monoclinic silver thiocyanate (11-1) surface, top layer S, then AgC; r²SCAN; surface relaxation Δz of the outer S atoms (relative to the slab center, outward positive) -0.05 Å
L10 iron platinum (100) surface (P4/mmm), top layer half a plane of Fe, then Pt; r²SCAN; surface relaxation Δz of the outer Fe atoms (relative to the slab center, outward positive) -0.25 Å
Sc6N5 (010) surface (C2/m), top layer half a plane of Sc2N, then Sc2N2; r²SCAN; surface relaxation Δz of the outer Sc atoms (relative to the slab center, outward positive) -0.18 Å; surface relaxation Δz of the outer N atoms (relative to the slab center, outward positive) -0.20 Å
orthorhombic copper germanide (010) surface, top layer half a plane of Cu, then CuGe; r²SCAN; surface relaxation Δz of the outer Cu atoms (relative to the slab center, outward positive) -0.28 Å